LuMgCrO4 [Imma] by r2SCAN meta-GGA → compression modulus 153 GPa
GaAlGeSiAs2 [P6_3mc, #186], (11-20) surface plane by r²SCAN+rVV10 → E_vac − E_VBM 5.24 eV
Na2PrAsSeS3 [P2_1, #4], (101) surface plane by r²SCAN+rVV10 → γ_surf 0.38 J/m²
AlHfBO5 [P-1, #2] by r2SCAN meta-GGA → E_f -3.21 eV/atom